| Formula | Symmetry | Case | Functional | Remark | Result | experimental value |
|---|---|---|---|---|---|---|
| CaYAgGe | C2/m | (100) surface, 16.6 Å film | rev-vdW-DF2 | - | calculated band gap 0.00 eV | - |
| LaRhGe3 | I4mm | (100) surface, 4.4 Å film | r²SCAN | - | mean distance to the nearest neighbour 2.611 Å; distance between the film's outermost nuclei 2.639 Å; shortest distance between two atoms 2.448 Å | - |
| K2AgBiSb2 | P-4m2 | Hf substituting for Bi, 1 in 4 | GGA-PBE | - | density of states within about 0.4 eV of the Fermi level 0.130 states/eV per atom | - |
| NbN | I41md | (110) surface, 6.2 Å film | GGA-PBE | - | surface energy 2.73 J/m² | - |
| tetragonal Au-In-Sn compound AuInSn2 | #123 | (110) facet, film 9.7 angstroms in thickness | GGA-PBEsol | - | surface energy 0.45 J/m² | - |
| rhombohedral Ge4S7Se | #160 | neutral S vacancy (site 2 of 3), 24 atoms per supercell, pure elements as reference | PBE+D3(BJ) | doubtful: it includes the strain energy of another functional's geometry | formation energy 1.23 eV | - |
| NiFe | P-6m2 | (11-20) surface, 3.7 Å film | GGA-PBEsol | - | surface energy 2.60 J/m² | - |
| orthorhombic W2MoSi6 (tungsten molybdenum silicide) | #21 | (001) facet, film 13.2 angstroms in thickness | HSE03 | - | calculated band gap 0.00 eV | - |
| trigonal MgZn5O6 (magnesium zinc oxide) | #156 | neutral O vacancy (site 4 of 6), 36 atoms per supercell, pure elements as reference | MACE-MPA-0 (machine-learned potential) | - | formation energy 4.27 eV | - |
| monoclinic YLu3O6 (yttrium lutetium oxide) | #8 | - | GGA-PBEsol | - | hole mass (harmonic mean over directions) 0.880 m_e; highest zone-centre vibration of the computed cell 609.6 cm⁻¹; energy of mixing from Y2O3 and Lu2O3 in the P-3m1 structure 1.252 meV/atom | - |
| hexagonal Ti-Co-Ga compound Ti2Co3Ga | #194 | - | GGA-PBE | - | volume 12.8 Å³ per atom | - |
| monoclinic LaY5Nb2O14 (lanthanum yttrium niobium oxide) | #12 | - | LDA | - | formation energy -3.75 eV per atom | - |
| trigonal WMo3S2Se6 | #156 | neutral interstitial Se, 36-atom host supercell | optB86b-vdW | - | calculated gap between filled and empty levels 0.160 eV | - |
| V | Im-3m | (110) surface, 6.4 Å film | GGA-PBEsol | doubtful: it includes the strain energy of another functional's geometry | surface energy 2.69 J/m² | V (bcc, Im-3m): mean surface energy = 2.5 J/m² |
| monoclinic Ta-W-Mo compound Ta2WMo2 | #12 | - | GGA-PBEsol | - | density of states within about 0.2 eV of the Fermi level 0.497 states/eV per atom | - |
| PtS | P42/mmc | As substituting for S, under -1% of biaxial strain in the (001) plane, 1 in 16 | GGA-PBEsol | - | substitution energy 1.27 eV | - |